Simulation summary

1. Cd3TiO5 (P3m1): HSE06 theoretical band gap 1.60 eV
2. KCuTe (P63/mmc): an optimally tuned hybrid (PBE-based) tuned share of exact exchange at short range 40.6 %, spread of the Wannier function that it's tuned on 3.11 Å²
3. CsVCl3 (Pm-3m): r²SCAN+rVV10 energy of formation -2.03 eV/atom
4. cubic CaLa3Ni4O12 (No. 204): r²SCAN largest atomic moment 0.81 μB, magnetisation 0.16 T, size of the spin polarisation at Fermi level 100 %, lead of parallel spins over the best other order 65 meV per magnetic atom
5. ScOCl (Pmmn): r²SCAN+rVV10 exfoliation energy 12.7 meV/Å²
6. orthorhombic AuBr (gold monobromide) (No. 63), gap: HSE06, wavelength: 589, thickness: 500: r²SCAN+D4 with independent particles and HSE06's gap, at long wavelengths long-wave refractive index by independent particles 2.22, long-wave birefringence by independent particles 0.480
7. rhombohedral Mg2FeOsO6 (No. 146): r²SCAN+U energy of formation -2.09 eV/atom
8. NaVBr3 (Cmcm): r²SCAN+rVV10 net moment 0.00 μB/atom